Computed values

crystal & method & remark & result \\
\hline
La$_{2}$O$_{2}$S(0001) (P$\bar{3}$m1)/BaTe(100) (Fm$\bar{3}$m) heterojunction, lattice match 2 & r2SCAN+rVV10 with HSE06 band edges & - & valence offset (film less substrate) -1.42 eV; conduction offset (film less substrate) 0.615 eV \\
Fm-3m Au(100) on F-43m CdTe(100) & r2SCAN+rVV10 & this method failed a lab check: work of separation & work of separation 1.37 J/m² \\